First-principles data

(1-ethyl-1,4-cyclohexadiene)(ethylbenzene)ruthenium adsorbed on clean a-HfO2 surface (1.19 nm² surface unit cell) was studied in HSE06-D3(BJ)//r2SCAN+rVV10 (remark: not checked against measurements; one patch of a glass that a learned potential made), where its molecular adsorption energy (negative if bound) equals -1.97 eV.
Within transition-state theory on rev-vdW-DF2//r2SCAN+rVV10, the reaction Mo(cht)(CO)3 → C10H7MoO3* + H* (by C-H scission, on the surface's metal atoms; Mo(cht)(CO)3 = tricarbonyl(cycloheptatriene)molybdenum) at a full inhibitor layer of 3-hexyne (bound by hexyne → C6H9* + ½ H2; 2.8 per nm²), less one molecule per cell, on bare TiN(100) (1.78 nm² cell, gas at 10 Pa) (remark: not checked against measurements; assumes that the H is carried off; from a constrained structure, not a true saddle; its electronic state is in doubt; other bonds change too; with estimated vibrations) is found to have a log10 of the net rate per site in s⁻¹, ignoring competing reactions (150 °C) of -9.8, a log10 of the net rate per site in s⁻¹, ignoring competing reactions (250 °C) of -8.5 and a log10 of the net rate per site in s⁻¹, ignoring competing reactions (350 °C) of -7.7.
Within r2SCAN+rVV10, the reaction OMe* + MoCl5 → Cl* + MoCl4(OMe) on (101) face of α-cristobalite (SiO2) bearing 4.9 OCH3 groups per square nanometer (1.63 nm² surface unit cell) (remark: not checked against measurements) is found to have a reaction energy (from the separated reactants to the adsorbed products) of -0.69 eV, a reaction energy (from the separated reactants to the separated products) of -0.02 eV and a desorption energy of the gaseous product of 0.68 eV.
Within rev-vdW-DF2//r2SCAN+rVV10, the reaction MoCl5 → MoCl4* + Cl* at a full inhibitor layer of benzoic acid (bound by PhCOOH → C7H5O2* + ½ H2; 2.0 per nm²), less one molecule per cell, on bare W(110) (1.48 nm² cell) (remark: not checked against measurements) is found to have a reaction energy (from the separated reactants to the adsorbed products) of -6.41 eV.
Within RPBE//r2SCAN+rVV10, the reaction Cu(dmap)2 → Cu(dmap)* + dmap* (Cu(dmap)2 = bis(1-dimethylamino-2-propoxo)copper) on bare Ru(0001) slab (1.57 nm² surface unit cell) (remark: not checked against measurements) is found to have a reaction energy (from the separated reactants to the adsorbed products, with the surface annealed) of -1.23 eV.